First-principles data

LAK gives majindeite (Mg2Mo3O8) (remark: doubtful: this method may have relaxed the cell to another structure than the given one) a calculated largest energy gap near the Fermi level of 1.166 eV and a calculated energy separation between the highest filled and lowest empty states of 1.166 eV.
SCAN predicts that ordered Y3Sc0.5In0.5N4 in P2/m has a calculated largest energy gap near the Fermi level of 0.900 eV and a calculated energy separation between the highest filled and lowest empty states of 0.900 eV.
PET-OMat-S (machine-learned potential) predicts that Fe_Co in Hf2CoGe2 in Cmmm (1-in-6 replacement) (remark: doubtful: it relaxed to a cell whose proportions differ from the given one's by over 8%) has an energy of substitution of 0.20 eV.
HSE06 hybrid DFT predicts that Ga_i^× in SrAg2InGa in Imm2 (25 atoms/cell) has a mean density of states in a window of roughly ±0.4 eV centred on EF of 0.342 states/eV per atom.
r2SCAN-L gives P_Se in CuAl2Se4 in P-42m (1-in-16 replacement) (remark: doubtful: it includes the strain energy of another functional's geometry) an energy of substitution of 1.29 eV.
r2SCAN meta-GGA predicts that Y2CoSi2 in C2/m has a formation energy of -0.79 eV/atom.
HSE06 hybrid DFT predicts that a (001)-oriented surface of Rh5CuAl6 in Immm (slab thickness = 12.8 Å) has a calculated band gap Eg of 0.00 eV.
LC-ωPBE predicts that IrP2 in P21/c has a median optical transition energy of 10.08 eV.